Computed values

According to r2SCAN+U, FeRh2O4 (I41/amd) has a net magnetization of 0.00 μB per atom.
At the the Bethe-Salpeter equation for an X-ray absorption spectrum (on r2SCAN's bands) level, F6NOP (No. 4) shows a BSE absorption cross-section at the first O K-edge peak of 10.08 Mb.
At the r2SCAN level, Ta4W3 (No. 191) shows a net magnetization of 0.00 μB per atom.
At the HSE06 level, AlTe6Y3 (No. 36) shows a calculated minimum direct band gap of 1.71 eV.
According to r2SCAN, Ag5NaO9Si3 (No. 19) has a density of 5.36 g cm⁻³, a signed distance to the hull of all other phases (positive above) of 50 meV/atom and a cohesive energy Ec of 4.76 eV atom⁻¹.
According to r2SCAN+U, CrHfSbO6 (P21/c) has a volume per atom of 11.2 Å3/atom.
At the r2SCAN level, Li2S2Zn (No. 156) shows an optical permittivity ε_opt of 4.70, a lowest optical phonon frequency at Γ of 111 cm-1, a highest Γ-point phonon frequency including LO–TO splitting of 488 cm-1 and a mean polar phonon frequency of 204 cm-1.
At the PBEsol level, Hf2O(11-21) (No. 162) shows an E_vac − EF of 3.67 eV.
At the r2SCAN level, AuGdO3(100) (No. 57) shows an E_surf of 0.91 J m⁻².
According to HSE06 with spin-orbit coupling where it matters, over all directions, In4S3Se (No. 31) has an average electron effective mass of 0.45 m₀.
According to HSE06, Al4Ga2O9 (No. 165) has a volume per atom of 8.8 Å3/atom.
At the r2SCAN level, BeMoTe (No. 63) shows a bulk modulus of 48 GPa.
According to r2SCAN+rVV10, Te2TlTm (No. 166) has a density of 7.81 g cm⁻³ and a signed distance to the hull of all other phases (positive above) of -51 meV/atom. Experimentally, it has a density of 7.58 g/cm³ (α-NaFeO2 type, X-ray density).
At the r2SCAN level, HfO4Sn(111) (No. 13) shows an E_surf of 1.39 J m⁻².
At the r2SCAN level, In2OSc6(311) (No. 225) shows an E_surf of 1.38 J m⁻².
At the DD-r2SCANH with spin-orbit coupling level, Be3P4SeSn2 (No. 119) shows a DD-r²SCANH Eg(min. direct) − Eg(fundamental) of 0.29 eV.